First-principles data

| formula | symmetry | method | average volume per atom [A^3/atom] |
|---|---|---|---|
| As$_2$Se$_5$ | C2/m | rev-vdW-DF2 | 25 |